Calculated properties

cubic MgO (Fm-3m), nearest-neighbor Sc_Mg–B_Mg pair, charge state -1, Cs symmetry by HSE06 at r2SCAN's lattice => d(B–O) at the defect 1.370 angstrom